First-principles data

When the Li_Ga-Li_i complex in GaN (charge +1, spin 1, about Cs symmetry, nucleus: Ga with 4 N at 1.91 to 2.00 Å and 1 Li at 2.48 Å, 2.0 Å from the atom with the most spin) is calculated with PBEsol on HSE06 geometries, the quadrupole coupling eQVzz/h of ⁶⁹Ga is 18.0 MHz and the net spin on the atom (in its Voronoi cell) is 0.002 electrons.
We ran HSE06 on a C_i center in beta-Ga2O3 (charge +1, spin 1/2, about C1 symmetry, nucleus: Ga with 3 O at 1.82 to 1.86 Å and 1 C at 1.89 Å, 1.89 Å from the atom with the most spin) (remark: this charge is never the stable one; the sign means little, as η is near 1) and found that its quadrupole coupling eQVzz/h of ⁶⁹Ga is -34.2 MHz and its field-gradient asymmetry η is 0.94.